Simulation summary

At the harmonic transition-state theory on optB88-vdW//rev-vdW-DF2 level, the reaction Ni(EtCp)* + H* → Ni* + EtCpH* on Ni/Si-terminated NiSi(111) (EtCpH: 1-ethylcyclopentadiene) (remark: the same calculation in rev-vdW-DF2 missed its lab check on barriers; the saddle is only one stage's, and another may be higher; DFT didn't follow the whole path) shows a log10 of the forward rate constant in s⁻¹ at 200 °C, per site at unit coverages of -8.7, a log10 of the forward rate constant in s⁻¹ at 300 °C, per site at unit coverages of -4.8, a log10 of the forward rate constant in s⁻¹ at 400 °C, per site at unit coverages of -2.0 and a log10 of the reverse reaction rate per site in s⁻¹ at unit coverages and 300 °C of -0.3. According to r2SCAN-D4//ωB97X-D3(BJ), gaseous CF2 (name: difluorocarbene) (remark: this method's mean absolute error is over its lab check's limit) has a vertical ionization potential of 11.82 eV and an adiabatic electron affinity Eea of 0.43 eV. According to ωB97X-D3(BJ), the transition state of the gas-phase abstraction reaction between SiH2(CH3)2 and OH to give SiH(CH3)2 and H2O (S = 1/2 pathway) has an imaginary-mode wavenumber (magnitude) of 122 1/cm, a net charge of the first reactant fragment from Hirshfeld population analysis of -0.02 e and an excess of spin-up over spin-down electrons on the first reactant's atoms of 0.02. At the ωB97M-V/SMD//B3LYP-D4 level, the aqueous cleavage of the Ge-H bond of GeH(GeH3)2-H (a cluster model of germanium) by OH⁻ with N(CH3)4⁺ (3 further explicit waters, etchant at 1 mol/L, its parts already together, direct path with no adduct) (remark: this method missed its lab check) shows an electronic energy change on forming the reactant complex from the isolated reactants of -31.8 kJ mol⁻¹, an electronic energy of intermediate IM (target bond cleaved, entering group bonded to the central atom) measured from the separated-reactant limit of 51.0 kJ mol⁻¹, an electronic energy change from the isolated reactants to transition state 2 (hydrogen transfer) of 62.2 kJ mol⁻¹ and an electronic energy of the exit-channel complex relative to the separated-reactant asymptote of -17.4 kJ mol⁻¹.